compound  symmetry  functional  result
orthorhombic Nb$_{4}$PtC$_{2}$  Cmcm  DFT (r2SCAN)  Im ε$_{inter}$ at ħω = 3 eV 15; Im ε$_{inter}$ at ħω = 5 eV 13
orthorhombic ScZr$_{3}$Ir$_{4}$  Pmmm  DFT (r2SCAN)  Im ε$_{inter}$ at ħω = 0.5 eV 38; Im ε$_{inter}$ at ħω = 0.75 eV 30; Im ε$_{inter}$ at ħω = 1 eV 23; Im ε$_{inter}$ at ħω = 1.25 eV 20; Im ε$_{inter}$ at ħω = 1.5 eV 20; Im ε$_{inter}$ at ħω = 2 eV 21
Sr2Mg3Pd4  Cmce  DFT (r2SCAN)  Im ε$_{inter}$ at ħω = 3 eV 7.6; Im ε$_{inter}$ at ħω = 5 eV 3.7
tetragonal MgAg$_{2}$Ge  P4/mmm  DFT (r2SCAN)  Im ε$_{inter}$ at ħω = 3 eV 9.2; Im ε$_{inter}$ at ħω = 5 eV 4.5
tetragonal ScMg$_{8}$  I4/mmm  DFT (r2SCAN)  Im ε$_{inter}$ at ħω = 3 eV 6.6; Im ε$_{inter}$ at ħω = 5 eV 1.1
CaMg8Al4  I4/mmm  DFT (r2SCAN)  Im ε$_{inter}$ at ħω = 0.5 eV 114; Im ε$_{inter}$ at ħω = 0.75 eV 87; Im ε$_{inter}$ at ħω = 1 eV 72; Im ε$_{inter}$ at ħω = 1.25 eV 50; Im ε$_{inter}$ at ħω = 1.5 eV 36; Im ε$_{inter}$ at ħω = 2 eV 20
monoclinic ScPd$_{2}$Si$_{3}$  C2/m  DFT (r2SCAN)  Im ε$_{inter}$ at ħω = 3 eV 15; Im ε$_{inter}$ at ħω = 5 eV 8.3
tetragonal Y$_{5}$Ga$_{2}$B$_{8}$  P4/mbm  DFT (r2SCAN)  Im ε$_{inter}$ at ħω = 3 eV 8.9; Im ε$_{inter}$ at ħω = 5 eV 8.1
orthorhombic Hf$_{5}$Ru$_{6}$In  Immm  DFT (r2SCAN)  Im ε$_{inter}$ at ħω = 0.5 eV 23; Im ε$_{inter}$ at ħω = 0.75 eV 15; Im ε$_{inter}$ at ħω = 1 eV 16; Im ε$_{inter}$ at ħω = 1.25 eV 23; Im ε$_{inter}$ at ħω = 1.5 eV 26; Im ε$_{inter}$ at ħω = 2 eV 20
hexagonal MgPd$_{6}$As$_{4}$  P-6m2  DFT (r2SCAN)  Im ε$_{inter}$ at ħω = 0.5 eV 77; Im ε$_{inter}$ at ħω = 0.75 eV 65; Im ε$_{inter}$ at ħω = 1 eV 47; Im ε$_{inter}$ at ħω = 1.25 eV 34; Im ε$_{inter}$ at ħω = 1.5 eV 21; Im ε$_{inter}$ at ħω = 2 eV 15
YPt5Si2  Immm  DFT (r2SCAN)  Im ε$_{inter}$ at ħω = 3 eV 12; Im ε$_{inter}$ at ħω = 5 eV 7.5
orthorhombic Sr$_{3}$La$_{3}$Au$_{4}$  Amm2  DFT (r2SCAN)  Im ε$_{inter}$ at ħω = 3 eV 3.6; Im ε$_{inter}$ at ħω = 5 eV 6.9
Nb4NiSi  I422  DFT (r2SCAN)  Im ε$_{inter}$ at ħω = 0.5 eV 104; Im ε$_{inter}$ at ħω = 0.75 eV 58; Im ε$_{inter}$ at ħω = 1 eV 48; Im ε$_{inter}$ at ħω = 1.25 eV 38; Im ε$_{inter}$ at ħω = 1.5 eV 30; Im ε$_{inter}$ at ħω = 2 eV 22
orthorhombic PdPt$_{3}$Cu$_{2}$  Fddd  DFT (r2SCAN)  Im ε$_{inter}$ at ħω = 0.5 eV 139; Im ε$_{inter}$ at ħω = 0.75 eV 101; Im ε$_{inter}$ at ħω = 1 eV 81; Im ε$_{inter}$ at ħω = 1.25 eV 60; Im ε$_{inter}$ at ħω = 1.5 eV 39; Im ε$_{inter}$ at ħω = 2 eV 22
Sr2RuZn6  P-3m1  DFT (r2SCAN)  Im ε$_{inter}$ at ħω = 3 eV 11; Im ε$_{inter}$ at ħω = 5 eV 3.9
tetragonal Au$_{2}$AgAl  P4/mmm  DFT (r2SCAN)  Im ε$_{inter}$ at ħω = 3 eV 4.9; Im ε$_{inter}$ at ħω = 5 eV 4.4
orthorhombic Ba$_{3}$Ga$_{2}$Pb$_{2}$  Immm  DFT (r2SCAN)  Im ε$_{inter}$ at ħω = 3 eV 12; Im ε$_{inter}$ at ħω = 5 eV 5.4
tetragonal Y$_{2}$AgGa$_{2}$  P4/mbm  DFT (r2SCAN)  Im ε$_{inter}$ at ħω = 3 eV 9.5; Im ε$_{inter}$ at ħω = 5 eV 8.8
NbNi12Si3  P4/mmm  DFT (r2SCAN)  Im ε$_{inter}$ at ħω = 0.5 eV 32; Im ε$_{inter}$ at ħω = 0.75 eV 54; Im ε$_{inter}$ at ħω = 1 eV 59; Im ε$_{inter}$ at ħω = 1.25 eV 53; Im ε$_{inter}$ at ħω = 1.5 eV 54; Im ε$_{inter}$ at ħω = 2 eV 31
monoclinic Ba$_{2}$La$_{3}$Se$_{6}$  C2/m  r2SCAN+rVV10  Im ε$_{inter}$ at ħω = 3 eV 1.8; Im ε$_{inter}$ at ħω = 5 eV 5.2
orthorhombic PtCu$_{5}$Ga$_{2}$  Pbam  DFT (r2SCAN)  Im ε$_{inter}$ at ħω = 3 eV 9.3; Im ε$_{inter}$ at ħω = 5 eV 7.4
trigonal Ti$_{3}$NbGe$_{2}$C$_{2}$  P3m1  DFT (r2SCAN)  Im ε$_{inter}$ at ħω = 3 eV 15; Im ε$_{inter}$ at ħω = 5 eV 13
monoclinic V$_{4}$W$_{2}$Al$_{3}$C$_{3}$  C2/c  DFT (r2SCAN)  Im ε$_{inter}$ at ħω = 3 eV 18; Im ε$_{inter}$ at ħω = 5 eV 13
tetragonal La$_{2}$AuIn$_{8}$  P4/mmm  DFT (r2SCAN)  Im ε$_{inter}$ at ħω = 0.5 eV 110; Im ε$_{inter}$ at ħω = 0.75 eV 57; Im ε$_{inter}$ at ħω = 1 eV 41; Im ε$_{inter}$ at ħω = 1.25 eV 35; Im ε$_{inter}$ at ħω = 1.5 eV 32; Im ε$_{inter}$ at ħω = 2 eV 23